First-principles data

formula  space group  functional  result
AgGaSnF7  Imma, No. 74  r2SCAN  density ρ 4.51 g/cc; E_coh 3.84 eV/atom; N(EF) 0.186 per eV per atom
Ca4SiS2(023)  Cmcm, No. 63  r2SCAN  surface energy 0.70 J m-2
Pr2Ti2O7  Fd-3m, No. 227  r2SCAN  bulk modulus B0 195 GPa
ordered Sn0.0625Si0.9375  F-43m, No. 216  r2SCAN  density ρ 2.67 g/cc; E_coh 4.53 eV/atom